Computed values

Compound, Symmetry, Case, Method, Remark, Result
wurtzite AlN, P63mc, "Mg on Al's site next to Si on Al's site, charge 0", r²SCAN, such values missed their lab check, "N 1s binding energy shift relative to defect-free bulk in the initial-state approximation (single atom 1.1 Å from the defect centre) 0.14 eV; ΔE_B(N 1s) relative to the perfect crystal (initial state, mean of 2 atoms 2.4 Å from the defect centre) 0.79 eV; initial-state N 1s core-level binding-energy shift relative to the perfect crystal (single atom 2.6 Å from the defect center, lower value of the 2 inequivalent sites at that distance) -0.77 eV; initial-state N 1s core-level binding energy shift relative to the pristine crystal for an atom 2.6 Å from the defect center (higher value of 2 inequivalent site types at that distance) -0.64 eV; N 1s binding energy shift relative to defect-free bulk in the initial-state approximation (single atom 3.2 Å from the defect centre) 0.75 eV; initial-state N 1s core-level binding-energy shift relative to the perfect crystal (single atom 3.4 Å from the defect center, lower value of the 2 inequivalent sites at that distance) -0.77 eV"
hexagonal BN, -, "complex formed by a boron antisite on the nitrogen site and a carbon atom occupying a nitrogen lattice site, experimental lattice constants, q = -1", r²SCAN, such values missed their lab check, "initial-state N 1s core-level binding-energy shift relative to the perfect crystal (single atom 2.3 Å from the defect center, lower value of the 2 inequivalent sites at that distance) -1.57 eV; initial-state N 1s core-level binding energy shift relative to the pristine crystal for an atom 2.3 Å from the defect center (higher value of 2 inequivalent site types at that distance) -1.27 eV; ΔE_B(N 1s) relative to the perfect crystal (initial state, mean of 2 atoms 3.3 Å from the defect centre) -0.99 eV; ΔE_B(N 1s) relative to the perfect crystal (initial state, mean of 2 atoms 3.4 Å from the defect centre) -1.02 eV; initial-state N 1s core-level binding-energy shift relative to the perfect crystal (single atom 3.7 Å from the defect center, lower value of the 2 inequivalent sites at that distance) -0.92 eV; initial-state N 1s core-level binding energy shift relative to the pristine crystal for an atom 3.7 Å from the defect center (higher value of 2 inequivalent site types at that distance) -0.75 eV"
gallium nitride GaN, -, "complex formed by a beryllium atom occupying a gallium lattice site and a vacant nitrogen site, charge state 0", r²SCAN, such values missed their lab check, "ΔE_B(N 1s) relative to the perfect crystal (initial state, mean of 3 atoms 2.2 Å from the defect centre) -0.30 eV; N 1s binding energy shift relative to defect-free bulk in the initial-state approximation (single atom 3.3 Å from the defect centre) 0.11 eV; ΔE_B(N 1s) relative to the perfect crystal (initial state, mean of 4 atoms 3.4 Å from the defect centre) 0.11 eV; N 1s binding energy shift relative to defect-free bulk in the initial-state approximation (single atom 4.0 Å from the defect centre) -0.10 eV"